Simulation summary

compound & space group & theory & result \\
\hline
monoclinic Ga2Se3 & - & r2SCAN shifted to the HSE06 gap & calculated absorption edge offset above Eg 0.15 eV; direct optical absorption onset E_onset at 10 μm⁻¹ 2.91 eV; direct absorption coefficient at 589 nm 0.00 per μm; η_max of an ideal 0.5 μm thick solar cell (direct transitions only) 16.5 % \\
In8Ga3Sn4 & P-4m2 & r²SCAN & E_f 0.10 eV/atom \\
solongoite Ca2[B3O4(OH)4]Cl & - & r²SCAN & electron band mass 0.58 mₑ \\
Ca5Al2 & Ibam & r²SCAN & ρλ product along the least favorable axis 177 ×10⁻¹⁶ Ω m² \\
BaCaGe & P4/nmm & HSE06 & calculated band-gap energy 0.46 eV \\
Y2NbFeSi2 & P-4m2 & r²SCAN & magnetic moment per atom 0.35 Bohr magnetons per atom \\
Hf3ZrN & Cm & r²SCAN & electronic DOS at the Fermi energy 0.30 per eV per atom \\
NaTlHg2Cl8 & P-1 & r2SCAN+rVV10 & DOS-weighted average of E − E_VBM over occupied Cl 3p states -1.49 eV \\
C7H12O10SZn & Cc & r2SCAN+rVV10 & bulk-to-shear modulus ratio 3.98; longitudinal sound velocity vL 4.45 km s⁻¹; shear wave velocity 1.93 km s⁻¹; average sound speed v_avg 2.18 km s⁻¹; ΘD 308 K; minimum lattice thermal conductivity 1.0 W/mK \\
YMg14Mn & Amm2 & r²SCAN & V/N 22.9 Å^3/atom \\
Sr3Rh2Sn4 & C2/m & r²SCAN & mean Sr Bader volume 20.6 Å³; mean Rh Bader volume 25.0 Å³; mean Sn Bader volume 33.5 Å³ \\
Er2P3N7 & P-421m & r²SCAN & density-of-states mass of conduction electrons 0.70 mₑ; effective density of states in the conduction band at 300 K 1.5e+19 cm^-3; E_CB2 − E_CB1 0.95 eV; hole effective mass 1.6 mₑ; hole density-of-states effective mass 3.0 mₑ; NV (300 K) 1.3e+20 cm^-3 \\
Li(H2S)(SH) & C2/m & r2SCAN+rVV10 & electron band mass 0.66 mₑ \\
Y3GaOS & P21/m & r²SCAN & optical reflectivity R at 450 nm 27 %; optical reflectivity R at 550 nm 41 %; optical reflectivity R at 633 nm 46 %; optical reflectivity R at 650 nm 46 % \\
Fr2AuCl5 & I4mm & r2SCAN+rVV10 & Vzz(Fr) 23.2 ×10²¹ V/m²; electric field gradient asymmetry η at the francium nucleus 0.43 \\
U2MnC3 & Immm & r²SCAN & Vzz(Mn) -8.97 ×10²¹ V/m²; electric field gradient asymmetry η at the manganese nucleus 0.78; absolute value of the nuclear quadrupole coupling constant of manganese 71.6 MHz; highest zero-field quadrupole resonance frequency of the Mn nuclei 19.6 MHz \\